We ran PBEsol on cubic BeZn₃S₄ (space group P4̄3m, cubic) and found that its B_0 is 83 GPa.
We ran HSE06 on a slab model of the (100) surface of CaAu₂In₂ (about 9 Å thick (on the ordered crystal's own axes), with Ge for the outermost In) (remark: doubtful) and found that its electronic density of states near the Fermi level (within about 0.2 eV) is 0.459 states/eV per atom.
When tetragonal LaMnSi (space group P4/nmm, tetragonal) is calculated with rev-vdW-DF2, the magnetization M is 0.60 μB/atom. When it is measured, the saturation moment per atom is 0.08 μB (PbFCl type).
We ran PBEsol on the neutral Al vacancy in tetragonal TiAl (space group I4₁/amd, tetragonal) (36-atom cell) and found that its electronic density of states near the Fermi level (within about 0.4 eV) is 0.788 states/eV per atom.
We ran PBEsol on orthorhombic LaAl₂Sn₂ (space group Fmmm, orthorhombic) and found that its calculated band gap E_g is 0.00 eV.
When the orthorhombic BaMgF₄ (010) surface (space group Cmc2₁, orthorhombic) (21.9 Å film) is calculated with HSE06, the IP is 9.41 eV.
When the tetragonal Y₄RuPt₃ (110) surface (space group P4/mmm, tetragonal) (12.1 Å film) is calculated with optPBE-vdW (remark: doubtful: it includes the strain energy of another functional's geometry), the surface energy is 1.33 J/m2.
We ran r2SCAN+SOC on tetragonal Ru₅Sn₇ (space group I4mm, tetragonal) and found that its electronic density of states near the Fermi level (within about 0.4 eV) is 0.666 states/eV per atom.
When the (100) surface of NbCo5 (space group Cmmm) (3.6 Å film) is calculated with PBEsol, the workfunction is 4.42 eV.
When trigonal In₂GaSb₃ (space group P3m1, trigonal) is calculated with r2SCAN+rVV10, the calculated HOMO-LUMO energy gap ΔE_HL is 0.000 eV.
When the (010) surface of Sr3InAlSi2 (space group Imm2) (9.5 Å film) is calculated with r2SCAN, the mean distance to the closest neighbouring atom is 2.850 Å, the distance between the top and bottom atomic planes of the slab is 7.692 Å and the min. internuclear distance is 2.479 Å.
We ran r2SCAN on the neutral As vacancy (site 5 of 8) in monoclinic ordered In₀.₆₂₅Ga₀.₃₇₅As (space group Pm, monoclinic) (32-atom cell, from the pure elements) and found that its defect formation enthalpy ΔH_f is 2.82 eV.